Relaxed structures from a DFT study of Ar on W's site at the 1/2⟨111⟩ screw dislocation in W (Im-3m)

They can include metastable forms and reference structures, such as a clean host or a free molecule. Learned potentials proposed many of the starting structures, and made any amorphous part.

The defect in the dipole's cell (ArW692), relaxed in PBEsol with the first 510 atoms held:
693
Lattice="27.0911 -24.573 1.3645 27.0911 24.573 -1.3645 0 0 8.1959" pbc="T T T"
W 27.739 21.22 -1.048
W 14.846 12.286 -0.56
W 38.057 12.286 -0.622
W 18.725 10.058 -0.394
W 34.188 10.056 -0.444
W 18.725 14.513 -0.394
W 34.188 14.516 -0.444
W 18.73 5.598 -0.292
W 22.596 7.825 -0.271
W 30.321 7.82 -0.297
W 26.46 10.053 -0.285
W 22.595 12.285 -0.315
W 30.324 12.285 -0.341
W 26.46 14.517 -0.285
W 22.596 16.746 -0.27
W 30.321 16.75 -0.297
W 30.312 3.35 -0.165
W 26.457 5.587 -0.202
W 26.457 18.983 -0.201
W 30.312 21.222 -0.164
W 18.73 1.13 -0.056
W 9.648 3.382 -0.082
W 22.593 3.359 -0.137
W 44.512 5.593 -0.102
W 26.447 1.117 -0.048
W 26.448 23.455 -0.047
W 40.648 3.377 0.072
W 9.663 7.834 0.073
W 34.16 -3.37 0.227
W 14.889 -1.138 0.218
W 38.027 -1.144 0.23
W 40.638 7.83 0.151
W 47.11 -3.366 0.29
W 13.558 5.616 0.33
W 13.552 10.061 0.293
W 4.501 -1.111 0.377
W 43.255 -1.134 0.372
W 50.966 -1.122 0.412
W 36.764 5.599 0.416
W 36.767 10.057 0.356
W 36.767 14.515 0.355
W 14.84 -5.6 0.491
W 8.349 1.134 0.536
W 47.103 1.11 0.531
W 17.436 7.83 0.506
W 32.897 7.823 0.546
W 17.432 12.285 0.46
W 32.9 12.285 0.502
W 32.897 16.749 0.546
W 38.052 -10.062 0.614
W 38.046 -5.617 0.577
W 4.494 3.365 0.618
W 21.306 10.056 0.584
W 29.036 10.053 0.603
W 25.172 12.285 0.616
W 21.306 14.514 0.584
W 29.035 14.518 0.603
W 13.577 1.143 0.677
W 36.715 1.137 0.689
W 17.444 3.369 0.681
W 32.885 3.353 0.693
W 21.307 5.595 0.679
W 29.031 5.586 0.688
W 25.172 7.822 0.658
W 25.172 16.748 0.659
W 21.307 18.976 0.68
W 29.031 18.985 0.689
W 10.966 -7.831 0.756
W 41.941 -7.835 0.835
W 10.956 -3.378 0.835
W 25.167 3.355 0.781
W 43.236 3.365 0.773
W 25.166 21.217 0.783
W 21.302 1.125 0.865
W 29.02 1.113 0.852
W 8.365 5.604 0.854
W 43.219 7.826 0.924
W 7.092 -5.594 1.009
W 41.956 -3.383 0.989
W 17.446 -1.116 1.026
W 32.874 -1.131 0.963
W 45.821 -5.601 1.074
W 39.346 1.143 1.141
W 12.257 3.415 1.137
W 39.347 5.603 1.138
W 12.257 7.837 1.137
W 39.348 10.059 1.138
W 32.874 -18.973 1.198
W 49.684 -3.36 1.23
W 7.067 -1.116 1.246
W 36.739 -3.383 1.285
W 45.821 -1.131 1.311
W 16.141 10.059 1.327
W 35.477 12.286 1.317
W 16.141 14.512 1.328
W 36.754 -7.834 1.438
W 13.556 -3.378 1.437
W 3.211 1.126 1.408
W 49.675 1.114 1.422
W 16.149 5.603 1.419
W 35.477 7.826 1.351
W 35.476 16.746 1.351
W 13.547 -12.287 1.528
W 36.758 -12.287 1.467
W 13.547 -7.831 1.515
W 35.459 3.365 1.501
W 20.017 7.828 1.501
W 23.884 10.054 1.53
W 31.611 10.053 1.461
W 20.015 12.285 1.454
W 27.748 12.285 1.518
W 23.884 14.516 1.531
W 31.611 14.518 1.461
W 20.017 16.743 1.502
W 10.935 1.141 1.594
W 41.98 1.137 1.584
W 7.069 3.37 1.591
W 45.81 3.354 1.582
W 23.882 5.591 1.617
W 31.605 5.588 1.551
W 27.747 7.82 1.56
W 27.747 16.75 1.561
W 23.882 18.98 1.618
W 31.605 18.983 1.552
W 40.643 -10.062 1.658
W 40.648 -5.617 1.696
W 16.163 1.133 1.737
W 31.592 1.111 1.744
W 20.019 3.365 1.655
W 27.739 3.351 1.683
W 27.739 21.22 1.684
W 9.673 -5.6 1.781
W 23.876 1.121 1.778
W 27.728 -23.452 1.859
W 44.527 -7.831 1.871
W 35.441 -1.134 1.903
W 10.956 5.617 1.943
W 41.931 5.599 1.859
W 41.928 10.058 1.919
W 23.865 -21.221 1.955
W 44.535 -3.37 2.048
W 40.669 -1.142 2.046
W 5.793 -3.355 2.058
W 16.145 -3.365 2.138
W 9.624 -1.138 2.056
W 38.057 7.83 2.124
W 38.057 12.286 2.11
W 35.455 -5.603 2.22
W 1.929 -1.114 2.218
W 48.393 -1.127 2.232
W 38.048 3.378 2.202
W 14.85 7.834 2.201
W 14.846 12.286 2.172
W 35.463 -14.513 2.311
W 5.783 1.13 2.329
W 52.247 1.117 2.321
W 18.725 10.058 2.338
W 34.188 10.056 2.288
W 18.725 14.513 2.338
W 34.188 14.516 2.288
W 44.537 1.116 2.394
W 14.865 3.382 2.354
W 48.383 3.351 2.439
W 18.73 5.598 2.44
W 34.182 5.592 2.377
W 30.321 7.82 2.435
W 26.46 10.053 2.447
W 22.595 12.285 2.417
W 30.324 12.285 2.391
W 26.46 14.517 2.447
W 30.321 16.75 2.435
W 39.348 -12.287 2.501
W 12.256 -10.059 2.502
W 39.347 -7.838 2.502
W 12.257 -5.603 2.502
W 39.347 -3.416 2.502
W 12.258 -1.144 2.499
W 26.457 5.587 2.53
W 22.596 7.825 2.461
W 22.596 16.746 2.462
W 26.457 18.983 2.531
W 34.158 1.115 2.613
W 9.648 3.382 2.65
W 22.593 3.359 2.595
W 30.312 3.35 2.567
W 44.512 5.593 2.63
W 30.312 21.222 2.568
W 18.73 1.13 2.676
W 26.447 1.117 2.684
W 26.448 23.455 2.685
W 43.239 -5.604 2.786
W 40.648 3.377 2.804
W 9.663 7.834 2.805
W 26.437 -21.217 2.856
W 8.368 -3.366 2.867
W 40.638 7.83 2.883
W 34.16 -3.37 2.959
W 47.11 -3.366 3.022
W 14.889 -1.138 2.95
W 38.027 -1.144 2.962
W 13.552 10.061 3.025
W 34.168 -16.743 3.132
W 4.501 -1.111 3.109
W 43.255 -1.134 3.104
W 50.966 -1.122 3.144
W 13.558 5.616 3.062
W 36.764 5.599 3.148
W 36.767 10.057 3.088
W 36.767 14.515 3.087
W 14.84 -5.6 3.223
W 17.436 7.83 3.238
W 17.432 12.285 3.192
W 32.9 12.285 3.234
W 38.052 -14.512 3.345
W 38.052 -10.062 3.346
W 38.046 -5.617 3.309
W 8.349 1.134 3.268
W 47.103 1.11 3.263
W 32.897 7.823 3.278
W 21.306 10.056 3.316
W 29.036 10.053 3.335
W 25.172 12.285 3.348
W 21.306 14.514 3.316
W 29.035 14.518 3.335
W 32.897 16.749 3.278
W 13.577 1.143 3.409
W 36.715 1.138 3.421
W 4.494 3.365 3.35
W 17.444 3.369 3.413
W 32.885 3.353 3.425
W 21.307 5.595 3.411
W 29.031 5.586 3.42
W 25.172 7.822 3.39
W 25.172 16.748 3.391
W 21.307 18.976 3.412
W 29.031 18.985 3.421
W 10.966 -7.831 3.488
W 25.167 3.355 3.513
W 43.236 3.365 3.505
W 25.166 21.217 3.515
W 41.941 -7.835 3.567
W 10.956 -3.378 3.567
W 21.302 1.125 3.597
W 29.02 1.113 3.584
W 8.365 5.604 3.586
W 7.092 -5.594 3.741
W 41.956 -3.383 3.721
W 32.874 -1.131 3.695
W 43.219 7.826 3.656
W 29.011 -21.213 3.774
W 45.821 -5.601 3.806
W 17.446 -1.116 3.758
W 32.874 -18.973 3.93
W 39.346 1.143 3.873
W 12.257 3.415 3.869
W 39.347 5.603 3.87
W 12.257 7.837 3.869
W 39.348 10.059 3.87
W 36.739 -3.383 4.017
W 49.684 -3.36 3.962
W 7.067 -1.116 3.978
W 45.821 -1.131 4.042
W 35.477 12.286 4.049
W 3.211 1.126 4.14
W 35.477 7.826 4.083
W 16.141 10.059 4.059
W 16.141 14.512 4.06
W 35.476 16.746 4.083
W 36.758 -12.287 4.199
W 13.547 -7.831 4.247
W 36.754 -7.834 4.17
W 13.556 -3.378 4.169
W 49.675 1.114 4.154
W 35.459 3.365 4.233
W 16.149 5.603 4.151
W 20.017 7.828 4.233
W 31.611 10.053 4.193
W 20.015 12.285 4.186
W 31.611 14.518 4.193
W 20.017 16.743 4.234
W 13.547 -12.287 4.26
W 10.935 1.141 4.326
W 41.98 1.137 4.316
W 7.069 3.37 4.323
W 45.811 3.354 4.314
W 23.882 5.591 4.349
W 31.605 5.588 4.283
W 27.747 7.82 4.292
W 23.884 10.054 4.262
W 27.748 12.285 4.25
W 23.884 14.516 4.263
W 27.747 16.75 4.293
W 31.605 18.983 4.283
W 40.643 -10.062 4.39
W 40.648 -5.617 4.428
W 20.019 3.365 4.387
W 27.739 3.351 4.415
W 23.882 18.98 4.35
W 27.739 21.22 4.416
W 9.673 -5.6 4.513
W 16.163 1.133 4.469
W 23.876 1.121 4.51
W 31.592 1.111 4.475
W 27.728 -23.452 4.591
W 44.527 -7.831 4.603
W 35.441 -1.134 4.635
W 41.931 5.599 4.591
W 23.865 -21.221 4.687
W 10.956 5.617 4.675
W 41.928 10.058 4.651
W 5.793 -3.355 4.79
W 44.535 -3.37 4.78
W 9.624 -1.138 4.788
W 40.669 -1.142 4.778
W 38.057 12.286 4.842
W 16.145 -3.365 4.87
W 38.048 3.378 4.934
W 14.85 7.834 4.933
W 38.057 7.83 4.856
W 14.846 12.286 4.904
W 35.463 -14.513 5.043
W 35.455 -5.603 4.952
W 1.929 -1.114 4.95
W 48.393 -1.127 4.964
W 34.188 10.056 5.02
W 34.188 14.516 5.02
W 5.783 1.13 5.061
W 44.537 1.116 5.126
W 52.247 1.117 5.053
W 14.865 3.382 5.086
W 34.182 5.592 5.109
W 18.725 10.058 5.07
W 22.595 12.285 5.149
W 30.324 12.285 5.123
W 18.725 14.513 5.07
W 39.348 -12.287 5.233
W 12.256 -10.059 5.234
W 39.347 -7.838 5.234
W 12.257 -5.603 5.234
W 39.347 -3.416 5.234
W 12.258 -1.144 5.231
W 48.383 3.351 5.171
W 18.73 5.598 5.172
W 22.596 7.825 5.193
W 30.321 7.82 5.167
W 26.46 10.053 5.179
W 26.46 14.517 5.179
W 22.596 16.746 5.194
W 30.321 16.75 5.167
W 34.158 1.115 5.345
W 22.593 3.359 5.327
W 30.312 3.35 5.299
W 26.457 5.587 5.262
W 26.457 18.983 5.263
W 30.312 21.222 5.3
W 18.73 1.13 5.408
W 26.447 1.117 5.416
W 9.648 3.382 5.382
W 44.512 5.593 5.362
W 26.448 23.455 5.417
W 43.239 -5.604 5.518
W 40.648 3.377 5.536
W 9.663 7.834 5.537
W 26.437 -21.217 5.588
W 8.368 -3.366 5.599
W 40.638 7.83 5.615
W 34.16 -3.37 5.691
W 14.889 -1.138 5.682
W 38.027 -1.144 5.694
W 47.11 -3.366 5.754
W 4.501 -1.111 5.841
W 43.255 -1.134 5.836
W 13.558 5.616 5.794
W 13.552 10.061 5.757
W 36.767 10.057 5.819
W 36.767 14.515 5.819
W 34.168 -16.743 5.864
W 50.966 -1.122 5.876
W 36.764 5.599 5.88
W 17.432 12.285 5.924
W 14.84 -5.6 5.955
W 38.046 -5.617 6.041
W 8.349 1.134 6
W 47.103 1.11 5.995
W 17.436 7.83 5.97
W 32.897 7.823 6.01
W 21.306 10.056 6.048
W 32.9 12.285 5.966
W 21.306 14.514 6.048
W 32.897 16.749 6.01
W 38.052 -14.512 6.077
W 38.052 -10.062 6.078
W 13.577 1.143 6.141
W 4.494 3.365 6.082
W 17.444 3.369 6.145
W 21.307 5.595 6.143
W 25.172 7.822 6.122
W 29.036 10.053 6.067
W 25.172 12.285 6.08
W 29.035 14.518 6.067
W 25.172 16.748 6.123
W 21.307 18.976 6.144
W 10.966 -7.831 6.22
W 36.715 1.138 6.153
W 25.167 3.355 6.245
W 32.885 3.353 6.157
W 43.236 3.365 6.237
W 29.031 5.586 6.152
W 29.031 18.985 6.153
W 25.166 21.217 6.247
W 41.941 -7.835 6.299
W 10.956 -3.378 6.299
W 21.302 1.125 6.329
W 29.02 1.113 6.316
W 8.365 5.604 6.318
W 32.874 -1.131 6.427
W 43.219 7.826 6.388
W 29.011 -21.213 6.506
W 7.092 -5.594 6.473
W 45.821 -5.601 6.538
W 41.956 -3.383 6.453
W 17.446 -1.116 6.49
W 39.346 1.143 6.604
W 12.257 3.415 6.601
W 39.347 5.603 6.602
W 12.257 7.837 6.601
W 39.348 10.059 6.602
W 32.874 -18.973 6.662
W 36.739 -3.383 6.749
W 49.684 -3.36 6.693
W 7.067 -1.116 6.71
W 45.821 -1.131 6.774
W 35.477 7.826 6.815
W 16.141 10.059 6.791
W 35.477 12.286 6.781
W 16.141 14.512 6.792
W 35.476 16.746 6.815
W 36.758 -12.287 6.931
W 36.754 -7.834 6.902
W 13.556 -3.378 6.901
W 3.211 1.126 6.872
W 49.675 1.114 6.886
W 16.149 5.603 6.883
W 31.611 10.053 6.925
W 20.015 12.285 6.918
W 31.611 14.518 6.926
W 13.547 -12.287 6.992
W 13.547 -7.831 6.979
W 41.98 1.137 7.048
W 35.459 3.365 6.965
W 45.81 3.354 7.046
W 31.605 5.588 7.015
W 20.017 7.828 6.965
W 27.747 7.82 7.024
W 23.884 10.054 6.994
W 27.748 12.285 6.982
W 23.884 14.516 6.995
W 20.017 16.743 6.966
W 27.747 16.75 7.025
W 31.605 18.983 7.016
W 40.643 -10.062 7.122
W 10.935 1.141 7.058
W 7.069 3.37 7.055
W 20.019 3.365 7.119
W 27.739 3.351 7.147
W 23.882 5.591 7.081
W 23.882 18.98 7.082
W 9.673 -5.6 7.245
W 40.648 -5.617 7.16
W 16.163 1.133 7.201
W 23.876 1.121 7.242
W 31.592 1.111 7.208
W 27.728 -23.452 7.323
W 44.527 -7.831 7.335
W 41.931 5.599 7.323
W 23.865 -21.221 7.419
W 35.441 -1.134 7.367
W 10.956 5.617 7.407
W 41.928 10.058 7.383
W 5.793 -3.355 7.522
W 44.535 -3.37 7.512
W 9.624 -1.138 7.52
W 40.669 -1.142 7.51
W 16.145 -3.365 7.602
W 38.057 7.83 7.588
W 35.455 -5.603 7.684
W 1.929 -1.114 7.682
W 48.393 -1.127 7.696
W 38.048 3.378 7.666
W 14.85 7.834 7.665
W 35.463 -14.513 7.775
W 5.783 1.13 7.793
W 52.247 1.117 7.785
W 14.865 3.382 7.819
W 34.182 5.592 7.841
W 44.537 1.116 7.858
W 48.383 3.351 7.903
W 39.348 -12.287 7.966
W 12.256 -10.059 7.966
W 39.347 -7.838 7.966
W 12.257 -5.603 7.966
W 39.347 -3.416 7.966
W 12.258 -1.144 7.963
W 34.158 1.115 8.077
W 43.239 -5.604 8.25
W 26.437 -21.217 8.32
W 8.368 -3.366 8.331
W 34.168 -16.743 8.596
W 38.052 -14.512 8.809
W 29.011 -21.213 9.238
W 18.719 -3.353 0.215
W 47.09 5.588 0.723
W 29.01 -3.361 1.041
W 25.157 -1.117 0.955
W 25.147 -18.984 1.108
W 25.148 -5.589 1.105
W 21.292 -3.351 1.074
W 21.283 -16.75 1.208
W 29.008 -16.746 1.175
W 25.144 -14.515 1.193
W 21.282 -12.285 1.25
W 29.008 -12.284 1.223
Ar 25.128 -10.055 1.191
W 21.285 -7.822 1.204
W 29.007 -7.827 1.177
W 32.874 -5.599 1.199
W 32.879 -14.514 1.301
W 17.416 -10.056 1.347
W 32.878 -10.059 1.304
W 17.421 -5.592 1.262
W 17.415 -14.517 1.351
W 20.011 -1.11 1.895
W 27.729 -1.12 1.86
W 27.722 -18.982 2.021
W 27.728 -5.583 2.024
W 23.867 -3.353 1.952
W 31.586 -3.365 1.983
W 23.859 -16.75 2.077
W 31.587 -16.745 2.137
W 27.726 -14.527 2.114
W 23.848 -12.3 2.129
W 27.736 -10.056 2.115
W 23.849 -7.809 2.078
W 31.586 -7.827 2.135
W 19.999 -5.59 2.085
W 19.993 -14.517 2.176
W 31.589 -12.287 2.183
W 19.981 -10.054 2.185
W 16.126 -12.287 2.321
W 35.465 -10.06 2.311
W 16.126 -7.827 2.287
W 22.584 -1.113 2.786
W 30.302 -1.126 2.773
W 22.579 -5.597 2.942
W 18.718 -3.353 2.946
W 26.439 -3.352 2.857
W 22.573 -18.987 2.95
W 30.297 -18.977 2.959
W 26.434 -16.753 2.982
W 22.574 -14.509 3.03
W 30.287 -10.057 3.047
W 26.451 -7.794 3.006
W 30.299 -5.593 2.96
W 18.706 -16.75 3.093
W 30.301 -14.518 3.056
W 18.7 -12.287 3.139
W 26.451 -12.318 3.056
W 22.527 -10.054 3.072
W 18.702 -7.822 3.094
W 34.169 -7.83 3.133
W 34.173 -12.287 3.179
W 14.837 -10.058 3.283
W 47.09 5.589 3.455
W 25.156 -1.118 3.687
W 25.147 -18.984 3.841
W 25.149 -5.577 3.841
W 29.012 -3.357 3.775
W 21.291 -3.349 3.802
W 21.282 -16.753 3.936
W 29.01 -16.749 3.91
W 25.145 -14.53 3.929
W 21.27 -7.816 3.941
W 29.019 -7.818 3.913
W 32.874 -5.6 3.931
W 32.879 -14.514 4.034
W 21.267 -12.291 3.987
W 29.02 -12.294 3.961
W 25.142 -10.058 3.963
W 32.882 -10.059 4.033
W 17.421 -5.592 3.995
W 17.416 -14.517 4.083
W 17.414 -10.056 4.082
W 20.012 -1.111 4.627
W 27.729 -1.12 4.592
W 23.862 -3.351 4.683
W 31.586 -3.364 4.716
W 27.722 -18.982 4.753
W 23.854 -16.752 4.808
W 27.721 -14.518 4.845
W 23.851 -12.293 4.843
W 27.728 -10.055 4.829
W 23.853 -7.814 4.795
W 20 -5.585 4.816
W 27.723 -5.591 4.755
W 31.588 -16.745 4.87
W 19.994 -14.521 4.908
W 31.592 -12.283 4.914
W 19.991 -10.054 4.915
W 31.589 -7.831 4.867
W 35.464 -10.06 5.043
W 16.126 -7.826 5.02
W 16.125 -12.287 5.054
W 22.584 -1.112 5.519
W 30.303 -1.126 5.506
W 26.441 -3.355 5.591
W 22.573 -18.988 5.682
W 30.297 -18.977 5.692
W 26.436 -16.749 5.716
W 26.437 -7.815 5.72
W 22.573 -5.585 5.677
W 30.296 -5.593 5.694
W 18.718 -3.353 5.678
W 18.706 -16.751 5.825
W 22.568 -14.52 5.765
W 30.297 -14.519 5.79
W 26.436 -12.292 5.769
W 22.56 -10.053 5.783
W 30.3 -10.056 5.783
W 18.704 -7.826 5.828
W 18.702 -12.284 5.873
W 34.173 -12.287 5.911
W 34.17 -7.83 5.865
W 14.837 -10.058 6.016
W 47.09 5.589 6.187
W 25.157 -1.118 6.418
W 29.012 -3.357 6.507
W 21.291 -3.349 6.535
W 25.147 -18.984 6.572
W 29.01 -16.749 6.642
W 25.144 -10.05 6.617
W 29.02 -7.821 6.636
W 25.146 -5.574 6.564
W 21.282 -16.753 6.668
W 25.142 -14.53 6.652
W 21.27 -12.293 6.71
W 29.021 -12.29 6.683
W 21.272 -7.813 6.663
W 17.421 -5.593 6.726
W 32.874 -5.599 6.662
W 17.415 -14.516 6.815
W 32.879 -14.514 6.765
W 17.414 -10.056 6.815
W 32.882 -10.059 6.765
W 27.729 -1.121 7.325
W 31.586 -3.365 7.448
W 23.864 -3.348 7.417
W 20.012 -1.111 7.36
W 27.722 -18.981 7.486
W 23.856 -16.755 7.542
W 27.756 -10.053 7.543
W 23.839 -7.784 7.506
W 19.996 -5.585 7.55
W 27.717 -5.601 7.491
W 31.587 -16.745 7.602
W 19.99 -14.521 7.641
W 27.714 -14.506 7.581
W 23.838 -12.319 7.555
W 31.593 -12.286 7.648
W 20.005 -10.054 7.649
W 31.591 -7.828 7.601
W 16.126 -12.287 7.786
W 35.464 -10.06 7.776
W 16.127 -7.826 7.752
W 30.303 -1.125 8.238
W 26.436 -3.356 8.323
W 22.584 -1.113 8.251
W 22.573 -18.987 8.415
W 30.297 -18.977 8.424
W 26.431 -16.748 8.447
W 26.44 -7.808 8.433
W 22.568 -5.576 8.407
W 30.298 -5.598 8.425
W 22.563 -14.528 8.496
W 30.299 -14.513 8.522
W 26.44 -12.299 8.484
W 22.555 -10.052 8.499
W 30.31 -10.057 8.515
W 18.706 -16.751 8.558
W 18.706 -12.287 8.604
W 34.173 -12.287 8.644
W 18.709 -7.822 8.559
W 34.17 -7.831 8.598
W 14.836 -10.058 8.748
